Q: What does ωB97M-V//ωB97X-D3(BJ) give for the gas-phase dissociation CoMe(CO)⁻ → CoMe⁻ + CO (remark: not checked against measurements; the double hybrid and the other functionals disagree; spin-contaminated; a ground state's spin is unsure)?
A: The reaction energy for dissociation at 0 K is 1.73 eV.

Task: estimate the rev-vdW-DF2//r2SCAN+rVV10 result for H2S on the (101) surface of α-cristobalite SiO2 carrying 4.9 NH2 groups per nm² (coverage 0.61 per nm², intact) (remark: not checked against measurements; the surface is metastable, as it has a lower form).
Answer: adsorption energy, negative when adsorption is favourable -0.41 eV

Q: What does ωB97X-D3(BJ) give for the reactant-side complex (gas-phase addition, MoOCl4 + BH3 → MoH(BH2O)Cl4) (singlet)?
A: The length of the B–H bond that is cleaved in the reaction is 1.32 Å, the boron-hydrogen bond order from Mayer analysis for the bond that the reaction breaks is 0.46, the d(Mo–H) for the bond formed by the reaction is 1.81 Å, the Mo–H Mayer BO (bond made in the reaction) is 0.46, the d(B–O) for the bond formed by the reaction is 2.98 Å and the B–O Mayer BO (bond made in the reaction) is 0.00.

Task: estimate the ωB97X-D3(BJ) result for gaseous IrCp(PF3)⁺ (doublet, cation of: (cyclopentadienyl)(trifluorophosphine)iridium).
Answer: zero-point energy 2.619 eV

Task: estimate the transition-state theory with Eckart tunneling on r2SCAN-D4//ωB97X-D3(BJ) result for the gas-phase reaction HfCl4 + Si(OH)2(OSiH3)2 → Hf(OSi(OH)(OSiH3)2)Cl3 + HCl (second reactant: a molecular model of a geminal silanol; surface modeled: silica) (remark: not checked against measurements; another of the model's groups binds in the highest saddle, which may lie too low; overstated, as the saddle lies below the reactants).
Answer: log₁₀[k∞(100 °C)/(cm³ molec⁻¹ s⁻¹)] -13.2, log₁₀[k∞(200 °C)/(cm³ molec⁻¹ s⁻¹)] -13.9, log₁₀[k∞(300 °C)/(cm³ molec⁻¹ s⁻¹)] -14.3 and log₁₀[k∞(400 °C)/(cm³ molec⁻¹ s⁻¹)] -14.5

Q: What does HSE06 give for the Fe interstitial (Fe_i) in beta-Si3N4 (charge +1, spin 3/2, about S6 symmetry, nucleus: Fe with 6 N at 2.44 Å, part of the defect and with the most spin) (remark: transition-metal guests' couplings missed their lab check; the orbital term is left out, and may be large)?
A: The principal component of the ⁵⁷Fe hyperfine tensor (smallest in absolute value) is -16.9 MHz, the ⁵⁷Fe hyperfine coupling constant A2 (principal values A1, A2, A3 in order of magnitude) is -16.9 MHz, the largest-magnitude principal value of the ⁵⁷Fe hyperfine tensor is -18.0 MHz and the core spin-polarisation part of the isotropic HFCC a_iso of ⁵⁷Fe is -31.2 MHz.

Task: estimate the rev-vdW-DF2 with HSE06 band edges result for interstitial C in anatase TiO2 (space group I41/amd) (with the pure elements as reservoirs) (remark: a lower state may be missing; not checked against measurements).
Answer: E_form (EF at midgap) -1.64 eV and favored charge state for the Fermi level at the gap center 4 e

Q: What does r2SCAN-D4//ωB97X-D3(BJ) give for the gas-phase dissociative ionization e⁻ + AsCl2(SMe) → AsCl(SMe) + Cl⁺ + 2 e⁻ (remark: not checked against measurements)?
A: The thermodynamic threshold energy at 0 K is 16.21 eV.

Q: What does LAK on r2SCAN geometries give for Sc-substituted InGaZnO4 (R3m, 25% of the In sublattice, 3.1×10²¹ cm⁻³) (crystal with Ga and Zn in separate layers, periodic array of neutral dopants, at the undoped r2SCAN lattice, no spin-orbit coupling) (remark: the same calculation in HSE06 missed its lab check)?
A: The theoretical doping-induced band gap change between the host-like band edges is 0.275 eV.

Q: What does B2GP-PLYP-D3(BJ)//ωB97X-D3(BJ) give for the gas-phase ion-pair formation e⁻ + AcOEt → OAc⁻ + C2H5⁺ + e⁻ (parent molecule: ethyl acetate) (remark: not checked against measurements)?
A: The thermodynamic threshold energy at 0 K is 8.60 eV.

Task: estimate the detailed balance with unit sticking on r2SCAN+rVV10//rev-vdW-DF2 result for HMe-amd adsorbed on Co/Si-terminated CoSi(100) (HMe-amd: N,N'-dimethylacetamidine) (remark: the same calculation in rev-vdW-DF2 missed its lab check on binding energies; the slab's lower magnetic state isn't used).
Answer: log10 of the thermal desorption rate constant k_des in s⁻¹ at 200 °C -2.7, log10 of the thermal desorption rate constant k_des in s⁻¹ at 300 °C 1.2 and log10 of the thermal desorption rate constant k_des in s⁻¹ at 400 °C 3.8

Q: What does binary-encounter-Bethe (BEB) theory on Hartree-Fock orbitals with an ωB97M-V threshold give for gaseous TaO (name: tantalum monoxide) (remark: not checked against measurements; Hartree-Fock's electronic state may differ from DFT's)?
A: The total electron ionization (EI) cross-section maximum is 6.60 Å² and the E(σ_max) for electron-impact ionization is 64 eV.

Q: What does rev-vdW-DF2 give for BH2Cl_ads on tungsten (110) (remark: this method missed its lab check on binding energies)?
A: The Gibbs adsorption energy within the harmonic approximation at 200 °C and 10 Pa is -1.58 eV, the Gibbs adsorption energy within the harmonic approximation at 300 °C and 10 Pa is -1.31 eV and the Gibbs adsorption energy within the harmonic approximation at 400 °C and 10 Pa is -1.05 eV.

Q: What does r2SCAN give for an O atom (bonded to 2 Ga and 2 Zn; to 1 Ga and 2 Zn without the defect; 3.44 Å from the defect) at an O vacancy holding one H (charge -1; as H on metal; the missing O was bonded to 2 In and 1 Ga; nearest metals In at 1.4 Å, In at 2.1 Å, Ga at 2.7 Å, Ga at 3.2 Å and Zn at 3.2 Å) in a-InGaZnO4 at a low density of 5.53 g/cm³ (remark: such values missed their lab check; a learned potential made the glass; it may ionize in a larger cell; metals trap two of the electrons, and in HSE06 such forms are almost never as stable as charge +1)?
A: The ¹⁷O quadrupolar coupling constant C_Q is -4.86 MHz and the ηQ is 0.85.

Q: What does RPBE on r2SCAN geometries give for Na_Ta substitutional defect in amorphous Ru50Ta50 (mean over sites) (remark: the same calculation in r2SCAN missed its lab check; a learned potential made the glass; some hops differ from the host atom's; only 1 site gave a value; sites were chosen for an easy hop of the host's atom)?
A: The activation energy of the vacancy hop relative to that of Ta itself (difference in barriers minus vacancy binding) is -1.09 eV.

Task: estimate the r2SCAN on HSE06 geometries result for an O monovacancy (VO) in ordered Hf0.5Zr0.5O2 (space group Pc) (polar orthorhombic phase, Hf and Zr in alternate (001) planes, charge +1, spin 1/2, on the O site with 1 Hf and 2 Zr at a mean 2.11 Å, about C1 symmetry, nucleus: Zr with 6 O at 2.10 to 2.22 Å, with the most spin) (remark: the isotropic part lacks core polarization; in a test radical the isotropic part was over 25% off the all-electron value).
Answer: Zr-91 spin-dipolar hyperfine constant A_dip (A∥ = A_iso + 2A_dip) -14.5 MHz

Task: estimate the rev-vdW-DF2 result for a single Ti-for-Al substitution in the surface plane of IrAl(110) with mixed Al/Ir termination (remark: this method missed its lab check on pure metals).
Answer: formation energy of substitutional Ti on the Al site (referenced to the elemental solids) 0.05 eV and seg. energy (ref. like site at depth 4.4 Å, negative favors this site) 0.10 eV

Q: What does r2SCAN+rVV10 give for one H2O molecule in a-HfSiO4 (at one cell's lowest site, centred 2.46 Å from the nearest atom of the undisturbed glass, closest contact H to O 1.72 Å, at rest) (remark: a learned potential made the glass; for the intact gas, which may also react with the glass)?
A: The net molecular charge (Bader) is 0.03 e, the longest intramolecular bond length is 1.003 Å, the maximum atomic displacement of the glass is 0.22 Å and the strain energy of the glass network is 0.37 eV.

Task: estimate the PBEsol (partly with r2SCAN force constants) + T-matrix and Boltzmann transport result for F on Sb's site in zinc-blende GaSb (space group F-43m) (neutral, F relaxed off the site, like an interstitial beside a vacancy, 1e20 defects/cm³) (remark: the same calculation in r2SCAN missed its lab check; from a small supercell, whose images affect the defect strongly; the host's gap nearly or wholly closes in this functional; sensitive to a small gap between the defect's levels).
Answer: mean phonon-defect scattering rate τ⁻¹ at 0.5 THz from the mass perturbation VM alone 0.046 ns⁻¹, mean phonon-defect scattering rate τ⁻¹ at 1 THz from the mass perturbation VM alone 0.85 ns⁻¹, mean phonon-defect scattering rate τ⁻¹ at 1.5 THz from the mass perturbation VM alone 8.2 ns⁻¹, mean phonon-defect scattering rate τ⁻¹ at 2 THz from the mass perturbation VM alone 30 ns⁻¹ and mean phonon-defect scattering rate τ⁻¹ at 3 THz from the mass perturbation VM alone 15 ns⁻¹

Q: What does PBEsol (partly with r2SCAN force constants) + T-matrix and Boltzmann transport give for substitutional B on the As site (BAs) in zinc-blende GaAs (space group F-43m) (charge -2, no free-carrier scattering, 1e20 defects/cm³) (remark: the same calculation in r2SCAN missed its lab check on dopants that give free carriers; the defect's scattering is probably a little low)?
A: The average inverse relaxation time for phonon-defect scattering at 0.5 THz (force-constant change ΔK only) is 0.0055 ns⁻¹, the average inverse relaxation time for phonon-defect scattering at 1 THz (force-constant change ΔK only) is 0.13 ns⁻¹, the average inverse relaxation time for phonon-defect scattering at 1.5 THz (force-constant change ΔK only) is 1.7 ns⁻¹, the average inverse relaxation time for phonon-defect scattering at 2 THz (force-constant change ΔK only) is 14 ns⁻¹, the average inverse relaxation time for phonon-defect scattering at 3 THz (force-constant change ΔK only) is 41 ns⁻¹ and the average inverse relaxation time for phonon-defect scattering at 4 THz (force-constant change ΔK only) is 3.0 ns⁻¹.

Q: What does rev-vdW-DF2 give for the reaction CH3CHCH3* → CH3CHCH2* + H* on Al-terminated Al3Ti(110) (remark: this method missed its lab check)?
A: The forward activation barrier from the adsorbed reactant is 1.26 eV.

Task: estimate the HSE06 result for interstitial Au in wurtzite GaN (space group P63mc) (net spin 0 μB at charge +1 and 1 μB at charge 0, in a metastable form at charge +1) (remark: one vibration describes it poorly; such values missed their lab check).
Answer: Huang-Rhys parameter for charge state +1, from the relaxed geometry of charge state 0 53, effective mode energy in charge state +1, one-dimensional +1/0 configuration coordinate 14 meV, effective mode energy in charge state 0, one-dimensional +1/0 configuration coordinate 21 meV and photoluminescence linewidth at 0 K for recombination of a valence-band hole with the defect in charge state 0 0.34 eV

Task: estimate the PBEsol on HSE06 geometries result for a vacancy of Si next to interstitial F in 4H-SiC (space group P63mc) (4H polytype, charge -2, spin 1/2, on the quasi-cubic site of Si, about Cs symmetry, nucleus: Si with 4 C at 1.82 to 1.90 Å, 1.82 Å from the atom with the most spin, mean of 2 alike) (remark: the isotropic part lacks core polarization).
Answer: isotropic HFCC of ²⁹Si 20.4 MHz and A_dip(²⁹Si) (A∥ = A_iso + 2A_dip) 0.28 MHz

Task: estimate the RPBE result for L21 ScCu2In (remark: not checked against measurements).
Answer: ρ₀λ product (constant mean free path approximation) 13.7 ×10⁻¹⁶ Ω m²

Q: What does transition-state theory on r2SCAN+rVV10 give for one adsorbed O atom on an Cu(100) substrate (remark: this method missed its lab check on barriers)?
A: The Γ_hop per path in the easiest direction at 25 °C is 0.00096 s⁻¹, the Γ_hop per path in the easiest direction at 100 °C is 1.4 s⁻¹, the Γ_hop per path in the easiest direction at 250 °C is 5700 s⁻¹ and the Γ_hop per path in the easiest direction at 400 °C is 570000 s⁻¹.

Q: What does r2SCAN give for surface V_Si on RhSi(101) (MnP prototype, Rh/Si termination) (top atoms shifted to the lowest form found in the cut's own cell) (remark: this method missed its lab check on pure metals' adatoms; a lower path may exist; uses lower magnetic states in which it wasn't relaxed)?
A: The energy barrier to migration at right angles to [010] is 2.74 eV and the activation energy for diffusion perpendicular to [010] (formation + migration), stoichiometric crystal at 300 °C is 3.62 eV.

Task: estimate the transition-state theory on optB88-vdW//r2SCAN+rVV10 result for the reaction Mo(CO)6 → Mo(CO)5* + CO* at a full inhibitor layer of bis(dimethylamino)dimethylsilane (bound by SiMe2(NMe2)2 → SiC6H17N2* + ½ H2; 2.0 per nm²) on bare Mo(110) (1.54 nm² cell, gas at 10 Pa) (remark: not checked against measurements; from a constrained structure, not a true saddle; the inhibitors move aside, over an unknown barrier; the top may be a constrained point on the way into the layer; with estimated vibrations).
Answer: Arrhenius activation energy of the reaction from the adsorbed state at 250 °C 0.78 eV, common logarithm of the forward reaction rate coefficient (per second, from the adsorbed state) at 250 °C 3.2, common logarithm of the rate coefficient for the reverse process (per second) at 250 °C -14.2 and log10 γ (γ = reaction probability per collision) at 250 °C -7.9

Q: What does r2SCAN+rVV10 give for Na adatom defect on a suspended 1T-PtSe2 monolayer (remark: depends on the cell's size; not checked against measurements)?
A: The uncharged-defect formation energy (μ_Na from bulk bcc Na) is -0.66 eV.

Q: What does RPBE//rev-vdW-DF2 give for the reaction SiCl* → Cl* + Si* on Co(0001)?
A: The forward activation barrier from the adsorbed reactant is 0.75 eV.

Task: estimate the ωB97X-D3(BJ) result for gaseous Mo(CO)(PH3) (name: carbonyl(phosphine)molybdenum) (remark: a ground state's spin is unsure; the neutral has a lower form).
Answer: zero-point energy 0.974 eV, lowest vibrational frequency in the harmonic approximation 66 1/cm and maximum harmonic vibrational wavenumber 2451 1/cm

Task: estimate the HSE06 on r2SCAN geometries result for an O atom (bonded to 2 In and 2 Zn; 2.91 Å from the defect) at an O vacancy (charge 0; the missing O was bonded to 1 In, 1 Ga and 2 Zn; nearest metals Ga at 1.6 Å, Zn at 1.7 Å, In at 2.4 Å, Zn at 2.6 Å and Zn at 3.3 Å) in amorphous In-Ga-Zn oxide (In:Ga:Zn = 1:1:4) (remark: such values missed their lab check; a learned potential made the glass).
Answer: ¹⁷O quadrupolar coupling constant C_Q 3.56 MHz

Q: What does B2GP-PLYP-D3(BJ)//ωB97X-D3(BJ) give for the gas-phase dissociative ionization e⁻ + Ru(NMe2) → Ru⁺ + NMe2 + 2 e⁻ (remark: not checked against measurements; an atom's spin-orbit lowering may be too small)?
A: The thermodynamic threshold energy at 0 K is 9.45 eV.